{"formula": "intermediate IM2 in the attack of HCl on InCl2(H2O)-SbH2 (a molecular model of InSb) leading to In–Sb cleavage in water", "case": "3 further explicit waters, etchant at 1 mol/L, its parts already together, a path on which the metal first binds the new group; at this point: with the bond whole and a new group other than water on the metal", "xc": "ωB97M-V/SMD//B3LYP-D4", "WBI of the In–Sb bond to the leaving group": 0.47, "q_IAO(central In) [e]": 1.07, "intrinsic atomic orbital (IAO) charge of the departing antimony [e]": 0.52}
{"formula": "TS2 (InCl2(H2O)-SbH2 + HF, In–Sb cleavage, InSb cluster model, aq.)", "case": "3 further explicit waters, etchant at 1 mol/L, a path on which the metal first binds the new group; at this point: H transfer", "xc": "ωB97M-V/SMD//B3LYP-D4", "WBI of the In–Sb bond to the leaving group": 0.82, "q_IAO(central In) [e]": 1.09, "intrinsic atomic orbital (IAO) charge of the departing antimony [e]": 0.51}